Computed values

Calculations on oxygen vacancy (V_O) close to the interface between amorphous HfO₂ and amorphous SiO₂ (a-HfO₂ side of interface 1, d = 1.2 Å) with r2SCAN meta-GGA (remark: one site in one model; a metastable level in HSE06; the same calculation in HSE06 missed its lab check) yield a transition level above valence band of amorphous HfO2 (+1/0) of 2.97 eV.

With HSE06 hybrid DFT, we obtain for an O vacancy near the interface of amorphous HfO2 on amorphous Al2O3 (0.3 Å into the amorphous Al2O3 from interface 2, at a site bonded to 1 Al + 2 Hf) (remark: one site in one model; the glass itself may hold the carrier; the defect moves or rebonds away from this site; not converged with the cell's size; a lower structure may be missing; this method missed its lab check) a transition level above valence band of amorphous HfO2 (+2/0) of 4.78 eV, a transition level below conduction band of amorphous HfO2 (+2/0) of 0.78 eV, a transition level above valence band of amorphous Al2O3 (+2/0) of 4.54 eV and a transition level below conduction band of amorphous Al2O3 (+2/0) of 0.89 eV.

Calculations on oxygen vacancy (V_O) close to the interface between amorphous HfO₂ and amorphous InGa₃Zn₂O₈ (0.9 Å from interface 2 in a-HfO₂, coordinated by 2 Hf and 1 Zn) with HSE06 hybrid DFT (remark: one site in one model; one charge is only metastable; not converged with the cell's size; a lower structure may be missing; this method missed its lab check) yield a transition level above valence band of amorphous HfO2 (+2/0) of 3.25 eV and a transition level below conduction band of amorphous HfO2 (+2/0) of 2.30 eV.